Calculated properties

At the r²SCAN+SOC level, SrCu2GeSb2 (P-3m1) (+2% biaxial strain in the (0001) plane) shows a near-Fermi-level density of states (DOS, window half-width ≈ 0.2 eV) of 0.122 states/eV per atom, a strain energy of 6.103 meV atom⁻¹ and a mean biaxial stress (tension positive) of 2.104 GPa.

At the HSE06 level, Sm4SbSe3 (I4/mmm) (biaxially strained by -1% in the (001) plane) (remark: doubtful: the cells may be in different spin or electronic states, so their differences needn't come from the stated change) shows a near-Fermi-level density of states (DOS, window half-width ≈ 0.2 eV) of 0.498 states/eV per atom, a spin polarization around the Fermi energy of 99.05 % and a maximum local spin moment of 5.802 μB.

According to r2SCAN, Ru2Si (P63/mmc) has a near-Fermi-level density of states (DOS, window half-width ≈ 0.2 eV) of 1.268 states/eV per atom.

According to LDA, LaLuAsBi (R3m) (biaxially strained by +3% in the (0001) plane) has a near-Fermi-level density of states (DOS, window half-width ≈ 0.2 eV) of 0.158 states/eV per atom and a mean magnitude of the group velocity on the Fermi surface of 5.096 10⁵ m/s.

According to MGGAC, YRu3AlBi (P-6m2) has a near-Fermi-level density of states (DOS, window half-width ≈ 0.2 eV) of 0.821 states/eV per atom, a spin polarization around the Fermi energy of -34.43 % and a maximum local spin moment of 0.623 μB.

According to LDA, Sr4Au3Sb (I4/mmm) has a near-Fermi-level density of states (DOS, window half-width ≈ 0.2 eV) of 0.539 states/eV per atom.

According to PBEsol, Sc4IrCoAu2 (R-3m) has a near-Fermi-level density of states (DOS, window half-width ≈ 0.2 eV) of 0.644 states/eV per atom, a spin polarization around the Fermi energy of -2.30 % and a maximum local spin moment of 0.763 μB.

According to OFR2, MnB4 (Immm) has a near-Fermi-level density of states (DOS, window half-width ≈ 0.2 eV) of 0.120 states/eV per atom, a spin polarization around the Fermi energy of -19.90 % and a maximum local spin moment of 0.621 μB.

According to r2SCAN, Sc2FeVO6 (R3) (biaxially strained by -1.6% in the (0001) plane) has a near-Fermi-level density of states (DOS, window half-width ≈ 0.2 eV) of 0.561 states/eV per atom, a spin polarization around the Fermi energy of -4.66 %, a maximum local spin moment of 3.932 μB, a strain energy of 6.938 meV atom⁻¹ and a mean biaxial stress (tension positive) of -6.199 GPa.

According to PBEsol, FeB4 (Pnnm) (uniaxial strain ε = +3% along [010]) has a near-Fermi-level density of states (DOS, window half-width ≈ 0.2 eV) of 0.338 states/eV per atom, a strain energy of 11.95 meV atom⁻¹ and a uniaxial stress σ (positive in tension) of 18.15 GPa.

At the HSE06 level, Gd2Rh3Al (R-3m) (P = 2.5 GPa) shows a near-Fermi-level density of states (DOS, window half-width ≈ 0.2 eV) of 0.304 states/eV per atom, a spin polarization around the Fermi energy of 18.54 % and a maximum local spin moment of 7.117 μB.

According to HSE06, CrMoRu6 (P-6m2) (uniaxial strain ε = +1% along [11-20]) (remark: doubtful: the cell isn't fully relaxed) has a near-Fermi-level density of states (DOS, window half-width ≈ 0.2 eV) of 0.831 states/eV per atom, a strain energy of 0.994 meV atom⁻¹ and a uniaxial stress σ (positive in tension) of 3.534 GPa.

At the WC level, Ti4PbSiN2 (P-6m2) shows a near-Fermi-level density of states (DOS, window half-width ≈ 0.2 eV) of 0.683 states/eV per atom.

According to HSE06, FePt3Zn2 (P4/mmm) has a near-Fermi-level density of states (DOS, window half-width ≈ 0.2 eV) of 0.326 states/eV per atom, a spin polarization around the Fermi energy of -28.40 % and a maximum local spin moment of 3.710 μB.

At the HSE06 level, PtS2F2 (C2/m) shows a near-Fermi-level density of states (DOS, window half-width ≈ 0.2 eV) of 0.233 states/eV per atom.

According to HISS, HfNbW2Si2 (Amm2) has a near-Fermi-level density of states (DOS, window half-width ≈ 0.2 eV) of 0.323 states/eV per atom.